Computed values

Q: What does HSE06//r2SCAN+rVV10 give for the removal of one surface atom as SiBr4(g) on Br-exchanged Si(111):H (one H per top Si atom) with 5.2 H per nm² converted to Br (A = 1.15 nm² per surface cell) (remark: not checked against measurements; an upper bound)?
A: The removal energy (at the easiest site found, with any ligands taken from the surface) is 6.51 eV.